Simulation summary

Crystal  Symmetry  System  Functional  Electron work function [eV]
CaHf2ZrN4  R-3m  (01-15) surface  DFT-r2SCAN  2.15
BaCuGe  P6$_{3}$/mmc, hexagonal  (10-12) facet  DFT-r2SCAN  3.04
Ti$_{4}$(CN$_{2}$)N$_{4}$  Immm, orthorhombic  (100) facet  DFT-r2SCAN  3.79
NdNiIn  P-62m, hexagonal  (10-10) facet, ISPIN = 1  DFT-r2SCAN  2.99
Y$_{2}$Pd$_{6}$B  Fm-3m, cubic  (331) facet  DFT-r2SCAN  4.30
MgRhP  Pnma, orthorhombic  (210) facet  DFT-r2SCAN  4.27
Zr2TiNi2  Pnnm  (221) surface, no spin  DFT-r2SCAN  3.95
orthorhombic Ir2CuB(100) surface  Cmcm  -  DFT-r2SCAN  5.03
Ac$_{2}$Th  I4/mmm, tetragonal  (001) facet  r2SCAN+rVV10  2.80
Mg$_{2}$PtGa  F-43m, cubic  (110) facet  DFT-r2SCAN  3.70
Y2PdPb6  Fm-3m  (210) surface  DFT-r2SCAN  3.87
La$_{2}$Ru  Pnma, orthorhombic  (001) facet  DFT-r2SCAN  2.49
CsRh$_{3}$O$_{6}$  Cmcm, orthorhombic  (001) facet  DFT-r2SCAN  2.63
LaZn$_{2}$AlSi  Imm2, orthorhombic  (110) facet  r2SCAN+rVV10  3.80
ZrCu2Si2  I4/mmm  (112) surface  DFT-r2SCAN  4.69
SrPd$_{2}$As$_{2}$  I4/mmm, tetragonal  (112) facet  DFT-r2SCAN  3.95